Mo4W5 [P-3m1] (+3% shear strain between [1-100] and [0001]) was studied in DFT-PBEsol, where its density of states within about 0.2 eV of the Fermi level equals 0.518 states/eV per atom, its energy relative to the unstrained cell equals 6.909 meV/atom and its shear stress equals 4.760 GPa.
Ag2ZnGeS3Te [Cm, no. 8] was studied in DFT-r2SCAN, where its formation energy equals -0.4 eV per atom.
Ta3IrGa5 [P-62m] was studied in PET-OMat-S (machine-learned potential) (remark: without LO-TO splitting), where its highest zone-center phonon equals 250 cm⁻¹.
Within r2SCANh, BeHg4S5 [I-4] is found to have a calculated band gap of 1.2 eV.
Within DFT-HSE06, ordered Hg0.8Zn0.2S0.6Se0.4 [R3m, no. 160] (on the lattice of Cd4ZnS3Se2) is found to have a calculated band gap of 0.3 eV.
Within DFT-PBEsol, CsKAuP [P2_1/m, no. 11] (at 4 GPa) (remark: doubtful) is found to have a mean electronic relative permittivity of 8.888 and a long-wavelength refractive index (mean over directions) of 2.981.
ZrPtPdZn [F-43m, no. 216] was studied in DFT-HSE06, where its volume equals 16 Å³ per atom.
Within DFT-HSE06, K2H2Se [C2/c] (on the lattice of K2H2Te) is found to have a lowest optical phonon at the zone centre (negative if imaginary) of -100.8 cm⁻¹.
Within MACE-MPA-0 (machine-learned potential), HgZn2S3 [R3m, no. 160] is found to have a bulk modulus of 61 GPa.
ordered CdS0.2Se0.4Te0.4 [I4mm, no. 107] was studied in SCAN, where its density of states within about 0.2 eV of the Fermi level equals 0.138 states/eV per atom.
Al4AsTe3 [I4/mmm, no. 139] was studied in DFT-r2SCAN, where its lowest optical phonon at the zone centre (negative if imaginary) equals -85.21 cm⁻¹.
Zr2S [P63/mmc] (+1.5% uniaxial strain along [0001], other dimensions held) was studied in PET-OMAD-S (machine-learned potential), where its energy relative to the unstrained cell equals 2.939 meV/atom and its uniaxial stress, positive in tension equals 3.158 GPa.